Calculated properties

With r²SCAN+rVV10, we obtain for Sc3PbBiTe (P63mc) an enthalpy of formation of -0.90 eV/atom.
With r²SCAN+rVV10, we obtain for Ag2 Mg1 Si1 Te4 (No. 82) an enthalpy of formation of -0.31 eV/atom.
With r²SCAN, we obtain for As1 Ga2 Ge2 (No. 141) an enthalpy of formation of -0.13 eV/atom.
Calculations on Al1 Cu2 Zn1 (No. 164) with GGA-PBEsol yield an enthalpy of formation of -0.14 eV/atom.
Calculations on Ir8 Lu3 Mg1 Sc4 (No. 123) with r²SCAN yield an enthalpy of formation of -1.00 eV/atom.
Experimentally, AgGaSe2 (I-42d) has a formation enthalpy of -239.4 kJ/mol (298 K, EMF). With r²SCAN+rVV10, we obtain for chalcopyrite AgGaSe2 an enthalpy of formation of -0.52 eV/atom.
Experimentally, Pd1 S1 (P42/m) has a formation enthalpy of -75 kJ/mol, or -0.389 eV/atom. Calculations on Pd1 S1 (No. 131) with r²SCAN+rVV10 yield an enthalpy of formation of -0.44 eV/atom.
Calculations on Al1 Mg1 N6 Sc2 Zr2 (No. 12) with r²SCAN yield an enthalpy of formation of -1.76 eV/atom.
Calculations on CuNOF4 (Cc) with HSEsol yield an enthalpy of formation of -1.02 eV/atom.
Calculations on LiSrCu2Sb2 (P-3m1) with r²SCAN yield an enthalpy of formation of -0.58 eV/atom.
With r²SCAN, we obtain for Sm2Au9Al3 (C2/c) an enthalpy of formation of -0.66 eV/atom.
Calculations on LaPtSb (F-43m) with r²SCAN yield an enthalpy of formation of -1.30 eV/atom.
Calculations on ZnSc2S4 thiospinel with r²SCAN yield an enthalpy of formation of -1.85 eV/atom.
Calculations on Pd1 Pt1 S2 (No. 84) with r²SCAN yield an enthalpy of formation of -0.49 eV/atom.
With GGA-PBEsol, we obtain for Au2 Ca1 Ga8 (No. 139) an enthalpy of formation of -0.31 eV/atom.
With r²SCAN, we obtain for Ba1 Ge1 Pb1 (No. 62) an enthalpy of formation of -0.59 eV/atom.